With PET-MAD (a learned potential), we obtain for Si migration along the O-Si⁴⁺-O path at the Si(110)/SiO2 interface (model B, around site 9, Si-O-Si angles 130° and 122°) a formation energy referenced to the atom in crystalline Si of 3.74 eV and a ΔE of the hop of -1.29 eV.